Computed values

Calculations on Ba2AlSn2F11 (P32) with r2SCAN yield a computed direct band gap of 4.74 eV. Calculations on Ag₂GeTe₂Se (Cmc2₁) with HSE06+D3 yield a computed direct band gap of 0.87 eV, a mass density of 6.18 g cm⁻³ and an energy above the convex hull of competing phases of 70 meV atom⁻¹. Calculations on Hg3BeSe4 (I-42m) with HSE06 yield a computed direct band gap of 0.80 eV and a computed band gap including spin-orbit coupling of 0.67 eV. Calculations on calcium aluminum phosphide (CaAl₂P₂) (P6₃/mmc) with HSE06 yield a computed direct band gap of 2.46 eV.